DFT results

DFT (r2SCAN) predicts that Na6 S4 Zn1 (P63mc) has an electronic permittivity of 3.61, an ionic permittivity of 4.36, a refractive index of 1.90, a birefringence of 0.015, a reflectance below the gap of 0.096 and an electronic polarisability of 26.1 Å³ per formula unit.